DFT results

| Crystal | Case | Method | Remark | CQ(⁹¹Zr) [MHz] |
|---|---|---|---|---|
| monoclinic ZrO2 | nitrogen–hydrogen complex (N_O–H_i), charge -1, spin 1/2, on the O site with 3 Zr at a mean 2.09 Å, about C1 symmetry, nucleus: Zr with 7 O at 2.05 to 2.30 Å, 5.77 Å from the atom with the most spin | DD-PBE0 on HSE06 geometries | not checked against measurements; this charge is never the stable one | -24.9 |